According to transition-state theory on HSE06-D3(BJ)//r2SCAN+rVV10, the reaction N-H* + Ru(EtCp)2 → N-Ru(EtCp)* + EtCpH (Ru(EtCp)2 = bis(ethylcyclopentadienyl)ruthenium) on amorphous Si2N2O with surface coverages of 1.7 nm⁻² for NH2, 3.4 nm⁻² for OH and 3.4 nm⁻² for NH (1.18 nm² cell, gas at 10 Pa) (remark: r2SCAN+rVV10 missed its lab check on sticking probabilities; its edge-sharing tetrahedra may be unusually reactive; one patch of a glass that a learned potential made; the slab has a lower form; with estimated vibrations) has an Arrhenius activation energy referenced to the adsorbed state at 250 °C of 2.30 eV, a lg(k/s⁻¹) for the reaction starting from the adsorbed state, 250 °C of -10.2, a log10 kr (reverse reaction, kr in s⁻¹) at 250 °C of 8.7 and a log10 of the reaction probability at 250 °C of -19.3. According to PBE0-D3(BJ), gaseous MoBr has a d(Mo-Br), centre to ligand of 2.434 Å, an IAO net atomic charge on the central molybdenum atom of 0.45 e and a q_Bader(Mo), central atom of 0.58 e.